We ran HSEsol on CuSe3Br [Pmna] and found that its elastic tensor component C33 is 59.9 GPa, its elastic tensor component C44 is 15.1 GPa and its elastic tensor component C66 is 8.9 GPa.
We ran r²SCANh on Ti3AlC2 [P63/mmc] and found that its elastic tensor component C33 is 334 GPa, its elastic tensor component C44 is 136 GPa and its elastic tensor component C66 is 159 GPa.